DFT results

A C atom (in a molecule with no bond to the surface; bonded to 2 H, O and C; one of 3 alike) of intact adsorbed (3-aminopropyl)triethoxysilane on SiO2(101) (α-cristobalite, single SiOH: 4.9 nm⁻²) (coverage 0.61 per nm²) was studied in PBEsol ΔSCF on r2SCAN+rVV10 geometries (remark: not checked against measurements), where its core-level C 1s binding-energy shift (relative to C bonded to 2 H, O and C in gaseous APTES) equals 0.44 eV.